First-principles data

formula & space group & method & net moment [μB per atom] \\
\hline
In2TeO5 & P-1 & r²SCAN+rVV10 & 0.0 \\